{"compound": "transition state of the gas-phase protolysis MoH2(EtCp)2 + N2H4 → MoH(NH2NH)(EtCp)2 + H2", "system": "singlet pathway", "method": "ωB97X-D3(BJ)", "absolute value of the imaginary frequency [cm⁻¹]": 524, "Hirshfeld charge of the first reactant fragment [e]": -0.10}
{"compound": "gas-phase protonolysis TS for AlCl₂F + HF → AlClF₂ + HCl", "system": "singlet pathway", "method": "ωB97X-D3(BJ)", "absolute value of the imaginary frequency [cm⁻¹]": 655, "Hirshfeld charge of the first reactant fragment [e]": 0.02}
{"compound": "gas-phase protonolysis TS for SiF(CH₃)₃ + HF → SiF₂(CH₃)₂ + CH₄", "system": "singlet pathway", "method": "ωB97X-D3(BJ)", "absolute value of the imaginary frequency [cm⁻¹]": 880, "d(Si–H) of the additional bond between the reactants [angstrom]": 1.80, "Si-H Mayer bond order (extra bond between the reactants)": 0.15, "Hirshfeld charge of the first reactant fragment [e]": 0.12}
{"compound": "transition state of the gas-phase addition Mo((CH3)3CN)2Cl2 + SiH2Cl2 → Mo(SiH2ClNC(CH3)3)((CH3)3CN)Cl3", "system": "singlet pathway", "method": "ωB97X-D3(BJ)", "absolute value of the imaginary frequency [cm⁻¹]": 51, "Hirshfeld charge of the first reactant fragment [e]": 0.43}
{"compound": "the transition state of the gas-phase reaction Ru(C2H5)Cp(CO) + Si(NH2)(OSiH3)3 → RuH(NHSi(OSiH3)3)(C2H5)Cp(CO)", "system": "singlet path; second reactant: a molecular model of an amino group on oxide; surface modeled: silicon oxynitride", "method": "ωB97X-D3(BJ)", "absolute value of the imaginary frequency [cm⁻¹]": 925, "Hirshfeld charge of the first reactant fragment [e]": 0.25}
{"compound": "the transition state of the gas-phase ligand exchange VCl4 + Al(C2H5)3 → V(C2H5)Cl3 + Al(C2H5)2Cl", "system": "doublet path", "method": "ωB97X-D3(BJ)", "absolute value of the imaginary frequency [cm⁻¹]": 53, "Hirshfeld charge of the first reactant fragment [e]": 0.21, "net spin population on the first reactant fragment": 0.99}
{"compound": "transition state of the gas-phase reaction Hf(CH3O)(MeCp)2(CH3) + SiH(NH2)3 → HfH(CH3O)(MeCp)(CH3) + Si(NH2)3(cyclo[C(CH3)CHCHCHCH])", "system": "singlet path; second reactant: a molecular model of a hydride on nitride; surface modeled: silicon nitride", "method": "ωB97X-D3(BJ)", "remark": "another of the model's groups binds in the highest saddle, which may lie too low", "absolute value of the imaginary frequency [cm⁻¹]": 188, "d(Hf–Si) of the additional bond between the reactants [angstrom]": 3.08, "Hf-Si Mayer bond order (extra bond between the reactants)": 0.22, "d(Hf–N) of the additional bond between the reactants [angstrom]": 2.31, "Hf-N Mayer bond order (extra bond between the reactants)": 0.53, "Hirshfeld charge of the first reactant fragment [e]": -0.02}
{"compound": "transition state of the gas-phase ligand metathesis of IrCl₃ with SiH₂I₂ yielding IrCl₂I and SiH₂ClI", "system": "along the triplet reaction coordinate", "method": "ωB97X-D3(BJ)", "absolute value of the imaginary frequency [cm⁻¹]": 79, "Hirshfeld charge of the first reactant fragment [e]": -0.12, "net spin population on the first reactant fragment": 1.88}